Calculated properties

B2GP-PLYP-D3(BJ)//ωB97X-D3(BJ) predicts that gaseous NiCp(OH) (name: (cyclopentadienyl)(hydroxo)nickel) (remark: not checked against measurements; the double hybrid and the other functionals disagree) has an EA (vertical) of 1.31 eV, an adiabatic electron affinity (AEA) of 1.70 eV and a VDE of the anion of 2.32 eV.

PBE0-D3(BJ)//ωB97X-D3(BJ) predicts that gaseous Pd(allyl) (name: (allyl)palladium) (remark: not checked against measurements; lacks the spin-orbit correction) has an EA (vertical) of 0.29 eV.

CCSD(T)//ωB97X-D3(BJ) predicts that gaseous FeCl2(CO) (name: carbonyldichloroiron) (remark: not checked against measurements; spin-contaminated) has an EA (vertical) of 1.36 eV, an adiabatic electron affinity (AEA) of 2.38 eV and a VDE of the anion of 3.06 eV.

ωB97M-V//ωB97X-D3(BJ) predicts that gaseous RuI4 (name: ruthenium tetraiodide) (remark: not checked against measurements; probably a little low, as the bonds to iodine come out too short) has an EA (vertical) of 3.28 eV.

B2GP-PLYP-D3(BJ)//ωB97X-D3(BJ) gives gaseous MoSCl (name: chlorosulfidomolybdenum) (remark: not checked against measurements) an EA (vertical) of 1.68 eV and an adiabatic electron affinity (AEA) of 1.91 eV.

PBE0-D3(BJ)//ωB97X-D3(BJ) predicts that gaseous CoOI (name: iodooxocobalt) (remark: not checked against measurements; probably a little low, as the bonds to iodine come out too short) has an EA (vertical) of 2.70 eV and a VDE of the anion of 2.82 eV.

ωB97M-V//ωB97X-D3(BJ) predicts that gaseous MoI5 (name: molybdenum pentaiodide) (remark: not checked against measurements; unsure, as CCSD(T) disagrees; probably a little low, as the bonds to iodine come out too short) has an EA (vertical) of 3.73 eV and a VDE of the anion of 4.34 eV.

CCSD(T)//ωB97X-D3(BJ) gives gaseous AuBr (name: gold monobromide) (remark: not checked against measurements) an EA (vertical) of 2.04 eV, an adiabatic electron affinity (AEA) of 2.15 eV and a VDE of the anion of 2.35 eV.

PBE0-D3(BJ)//ωB97X-D3(BJ) gives gaseous AlCl3 (name: aluminium trichloride) (remark: not checked against measurements) an EA (vertical) of 0.20 eV, an adiabatic electron affinity (AEA) of 1.45 eV and a VDE of the anion of 2.67 eV.

r²SCAN-D4//ωB97X-D3(BJ) gives gaseous MoCl3I (name: trichloroiodomolybdenum) (remark: not checked against measurements; probably a little low, as the bonds to iodine come out too short) an EA (vertical) of 1.85 eV and a VDE of the anion of 3.14 eV.

B2GP-PLYP-D3(BJ)//ωB97X-D3(BJ) predicts that gaseous RuO3F (name: fluorotrioxoruthenium) (remark: not checked against measurements) has an EA (vertical) of 2.89 eV and an adiabatic electron affinity (AEA) of 3.49 eV.

B2GP-PLYP-D3(BJ)//ωB97X-D3(BJ) gives gaseous SnHI (name: hydridoiodotin) (remark: not checked against measurements; probably a little low, as the bonds to iodine come out too short) an EA (vertical) of 1.34 eV and a VDE of the anion of 1.55 eV.

r²SCAN-D4//ωB97X-D3(BJ) predicts that gaseous TaI4 (name: tantalum tetraiodide) (remark: not checked against measurements; probably a little low, as the bonds to iodine come out too short) has an EA (vertical) of 2.08 eV and a VDE of the anion of 2.42 eV.

B2GP-PLYP-D3(BJ)//ωB97X-D3(BJ) predicts that gaseous InBr2I (name: dibromoiodoindium) (remark: not checked against measurements; probably a little low, as the bonds to iodine come out too short) has an EA (vertical) of 1.25 eV and a VDE of the anion of 3.22 eV.

CCSD(T)//ωB97X-D3(BJ) predicts that gaseous RhI4 (name: rhodium tetraiodide) (remark: not checked against measurements; probably a little low, as the bonds to iodine come out too short) has an EA (vertical) of 3.78 eV.

PBE0-D3(BJ)//ωB97X-D3(BJ) gives gaseous HfCl3I (name: trichloroiodohafnium) (remark: not checked against measurements; probably a little low, as the bonds to iodine come out too short) an EA (vertical) of 0.83 eV and a VDE of the anion of 2.20 eV.

B2GP-PLYP-D3(BJ)//ωB97X-D3(BJ) gives gaseous W(PF3) (name: (trifluorophosphine)tungsten) (remark: not checked against measurements; a ground state's spin is unsure; spin-contaminated) an EA (vertical) of 1.16 eV and an adiabatic electron affinity (AEA) of 1.72 eV.

r²SCAN-D4//ωB97X-D3(BJ) gives gaseous MoCp(CO)2 (name: dicarbonyl(cyclopentadienyl)molybdenum) (remark: not checked against measurements) an EA (vertical) of 1.37 eV, an adiabatic electron affinity (AEA) of 1.64 eV and a VDE of the anion of 1.88 eV.

PBE0-D3(BJ)//ωB97X-D3(BJ) predicts that gaseous AlF3 (name: aluminium trifluoride) (remark: not checked against measurements) has an EA (vertical) of 0.31 eV, an adiabatic electron affinity (AEA) of 1.06 eV and a VDE of the anion of 2.24 eV.

PBE0-D3(BJ)//ωB97X-D3(BJ) gives gaseous IrBr (name: iridium monobromide) (remark: not checked against measurements; includes a large, rough spin-orbit shift) an EA (vertical) of 1.75 eV.

ωB97M-V//ωB97X-D3(BJ) predicts that gaseous PtF (name: platinum monofluoride) (remark: not checked against measurements; unsure, as CCSD(T) disagrees) has an EA (vertical) of 2.05 eV and an adiabatic electron affinity (AEA) of 2.05 eV.

ωB97M-V//ωB97X-D3(BJ) gives gaseous Mo(MeCp)(NO) (name: (methylcyclopentadienyl)(nitrosyl)molybdenum) (remark: not checked against measurements; a ground state's spin is unsure) an EA (vertical) of 0.99 eV and an adiabatic electron affinity (AEA) of 1.26 eV.

CCSD(T)//ωB97X-D3(BJ) gives gaseous AuI (name: gold monoiodide) (remark: not checked against measurements; probably a little low, as the bonds to iodine come out too short) an EA (vertical) of 1.96 eV and a VDE of the anion of 2.21 eV.

PBE0-D3(BJ)//ωB97X-D3(BJ) predicts that gaseous MnI(CO)4 (name: tetracarbonyliodomanganese) (remark: not checked against measurements; probably a little low, as the bonds to iodine come out too short) has an EA (vertical) of 2.24 eV and a VDE of the anion of 2.76 eV.

PBE0-D3(BJ)//ωB97X-D3(BJ) gives gaseous GeBrI3 (name: bromotriiodogermane) (remark: not checked against measurements; probably a little low, as the bonds to iodine come out too short) an EA (vertical) of 1.78 eV and a VDE of the anion of 3.08 eV.

PBE0-D3(BJ)//ωB97X-D3(BJ) predicts that gaseous IrCl (name: iridium monochloride) (remark: not checked against measurements; includes a large, rough spin-orbit shift) has an EA (vertical) of 1.67 eV.

ωB97M-V//ωB97X-D3(BJ) gives gaseous CF2ClI (name: chlorodifluoroiodomethane) (remark: not checked against measurements) an EA (vertical) of 0.14 eV, an adiabatic electron affinity (AEA) of 1.40 eV and a VDE of the anion of 2.83 eV.

B2GP-PLYP-D3(BJ)//ωB97X-D3(BJ) gives gaseous VCl3I (name: trichloroiodovanadium) (remark: not checked against measurements; probably a little low, as the bonds to iodine come out too short) an EA (vertical) of 3.15 eV.

ωB97M-V//ωB97X-D3(BJ) gives gaseous MoClI (name: chloroiodomolybdenum) (remark: not checked against measurements; probably a little low, as the bonds to iodine come out too short) an EA (vertical) of 1.95 eV and a VDE of the anion of 2.84 eV.

PBE0-D3(BJ)//ωB97X-D3(BJ) gives gaseous CoI(CO)2 (name: dicarbonyliodocobalt) (remark: not checked against measurements; probably a little low, as the bonds to iodine come out too short) an EA (vertical) of 1.44 eV and a VDE of the anion of 2.08 eV.

CCSD(T)//ωB97X-D3(BJ) gives gaseous GeClI2 (name: chlorodiiodogermyl radical) (remark: not checked against measurements; probably a little low, as the bonds to iodine come out too short) an EA (vertical) of 2.99 eV and a VDE of the anion of 4.13 eV.

ωB97M-V//ωB97X-D3(BJ) gives gaseous Ru(N2) (name: (dinitrogen)ruthenium) (remark: not checked against measurements; unsure, as CCSD(T) disagrees; spin-contaminated) an EA (vertical) of 0.67 eV, an adiabatic electron affinity (AEA) of 0.69 eV and a VDE of the anion of 0.78 eV.